Compound; System; Theory; Remark; Cu-Cl separation at the saddle point (bond formed in the reaction) [Å]; Cu–Cl separation at the saddle point (shortest of 3 bonds broken in the reaction) [Å]; Length of the longest of 3 scissile Cu-Cl bonds in the transition-state geometry [Å]; Minimum possible magnitude of the TS imaginary frequency [1/cm]
Cu(111) with 1.1 Cl/nm² on the terrace; etch step *CuCl + *Cl → CuCl2(g) (the Cu is an adatom, and takes Cl from the terrace), 0.88 nm² surface cell; r²SCAN+rVV10; the saddle may be that of another motion; 3.32; 2.34; 2.44; 36